DFT results

[r2SCAN on r2SCAN+rVV10 geometries] bare, unpassivated (110) RuAl, C atom (bonded to 3 H and C; one of 2 alike) of intact adsorbed SiH3(NEt2), adsorbed at an areal density of 1.00/nm² (remark: at best metastable, as a reacted form is lower): Bader effective charge of carbon in the ground state = -0.01 e, q_Bader(C) with the core hole (hole charge included) = -1.15 e, adsorbate's uptake of Bader electrons in response to core ionisation (overstates the charge transfer) = 0.37
[optB88-vdW//r2SCAN+rVV10] bare (001) face of TiSi2 in the C54 structure (Strukturbericht notation), tricarbonyl(trimethylenemethane)ruthenium adsorbed on a full inhibitor layer of aniline (bound by aniline → C6H6N* + H*; 4.5 per nm²), less one molecule per cell,, 1.57 nm² of surface per supercell (remark: not checked against measurements; the slab has a lower form): adsorption energy for molecular (undissociated) adsorption, negative if favourable = -0.83 eV
[transition-state theory with Eckart tunneling on ωB97M-V//ωB97X-D3(BJ)] gas-phase reaction Zr(N(CH3)2)4 + Si(NH2)4 → Zr(NHSi(NH2)3)(N(CH3)2)3 + HN(CH3)2, second reactant: a molecular model of an amino group; surface modeled: silicon nitride (remark: not checked against measurements; another of the model's groups binds in the highest saddle, which may lie too low; overstated, as the saddle lies below the reactants): log10(k∞/cm³ molecule⁻¹ s⁻¹) at 100 °C = -13.7, log10(k∞/cm³ molecule⁻¹ s⁻¹) at 200 °C = -14.2, log10(k∞/cm³ molecule⁻¹ s⁻¹) at 300 °C = -14.5, log10(k∞/cm³ molecule⁻¹ s⁻¹) at 400 °C = -14.7
[r2SCAN-D4//ωB97X-D3(BJ)] gas-phase dissociative electron attachment e⁻ + Si(OH)(OMe)3 → Si(OMe)3⁻ + OH (remark: not checked against measurements): thermochemical onset at 0 K = 4.40 eV
[ωB97M-V without VV10//ωB97X-D3(BJ)] gaseous MnBr(CO)4, name: bromotetracarbonylmanganese (remark: not checked against measurements): orientationally averaged static electronic polarizability = 16.4 Å^3
[transition-state theory with Eckart tunneling on r2SCAN-D4//ωB97X-D3(BJ) (ωB97X-V for some structures)] gas-phase reaction RuO4 + Si(NH2)(OSiH3)3 → RuO3(OSi(OSiH3)3)(NH2), second reactant: a molecular model of an amino group on oxide; surface modeled: silicon oxynitride (remark: not checked against measurements; one step's saddle wasn't found in DFT): log10(k∞/cm³ molecule⁻¹ s⁻¹) at 100 °C = -26.2, log10(k∞/cm³ molecule⁻¹ s⁻¹) at 200 °C = -24.1, log10(k∞/cm³ molecule⁻¹ s⁻¹) at 300 °C = -22.7, log10(k∞/cm³ molecule⁻¹ s⁻¹) at 400 °C = -21.7
[LDA] rutile TiO2, (101) film at +1% biaxial strain, space group P21/c, the ideal rutile cell's axes (remark: the same calculation in r2SCAN+rVV10 missed its lab check; r2SCAN+rVV10 missed a lab check of how strain shifts anatase's soft mode; undoped rutile TiO2 comes out much too soft): a-axis soft-mode frequency = 81 cm⁻¹, polar soft-mode frequency ωSM along b = 82 cm⁻¹, soft TO mode frequency for E ∥ c = 81 cm⁻¹, soft-mode fraction of the ionic dielectric constant along a = 0.51, ratio of the soft-mode dielectric strength to the ionic permittivity along b = 0.25, soft-mode fraction of the ionic dielectric constant along c = 0.82
[rev-vdW-DF2] CHCOH* on Cu(111): shortest C–Cu bond length between adsorbate and surface = 2.02 Å, C–H bond length in the adsorbate = 1.10 Å, C-C bond length of the adsorbed species = 1.39 Å, C–O bond length in the adsorbate = 1.37 Å, O–H bond length in the adsorbate = 0.97 Å
[r2SCAN on r2SCAN+rVV10 geometries] slab model of the monoclinic HfO2 (110) surface (P21/c, free-standing, 8 cation layers), uncapped, biaxial strain: -1.5% (remark: not checked against measurements): surface energy (mean of both faces, relative to the equally strained crystal) = 1.73 J/m^2, energy difference ΔE relative to the undeformed monoclinic (P21/c) bulk crystal = 522.7 meV per cation, E_bulk(parent crystal, same strain) − E_bulk(monoclinic P21/c, unstrained) = 26.1 meV per cation, magnitude of the vacuum-level step across the film = 0.00 eV
[PBEsol] interstitial H at the coincidence interface of C54 TiSi2(001) with Si-terminated 3C-SiC(111), one solute atom per 0.59 nm², matched at 3:7 surface cells, rotated by 10.7°, SiC strained by 1.6% and 1%, with a the shortest axis and c the longest (remark: the same calculation in r2SCAN missed its lab check; an idealized interface, with no sites tried inside the SiC; includes a transfer of charge that parted faces wouldn't have): change in Griffith work of interfacial separation per solute atom (Rice-Wang, negative if embrittling), solute on the SiC fracture surface = -1.60 eV
[r2SCAN-D4//ωB97X-D3(BJ)] gaseous GeMeI3, name: triiodo(methyl)germane (remark: not checked against measurements): vertical ionization potential = 8.77 eV, first adiabatic ionization energy (cation relaxes to a rearranged structure) = 8.78 eV, electron affinity (adiabatic) = 2.17 eV
[PBEsol] Cu at the coincidence interface of Mo(110) with Al-terminated α-Al2O3(0001), one solute atom per 0.77 nm², matched at 11:4 surface cells, rotated by 7.1°, Al2O3 strained by 2.4% and -3.9% (remark: the same calculation in r2SCAN missed its lab check; an idealized interface, with no sites tried inside the Al2O3; the cell's two interfaces act on each other across the thin layer): solute-induced change in the work of separation per solute atom in the Rice-Wang model, solute on the Mo side after fracture (negative = embrittling) = -0.13 eV